Calculated properties

Ca4Cu2PbBi intermetallic (R-3m, rhombohedral); PET-OMAD-S (machine-learned potential); lowest optical phonon at the zone centre (negative if imaginary) 46.92 cm⁻¹
lithium tin oxide (Li4SnO4) (I4/m, tetragonal); PET-OMAD-S (machine-learned potential); lowest optical phonon at the zone centre (negative if imaginary) 113.5 cm⁻¹
tantalum vanadium tungsten oxide (TaV2WO8) (Cmm2, orthorhombic); SevenNet-l3i5 (machine-learned potential) (remark: not the ground state; doubtful: it relaxed to a cell whose proportions differ from the given one's by over 8%); lowest optical phonon at the zone centre (negative if imaginary) 64.08 cm⁻¹
Zn2Ge2N3Cl3 (R3); PET-OMAD-S (machine-learned potential); lowest optical phonon at the zone centre (negative if imaginary) 71.12 cm⁻¹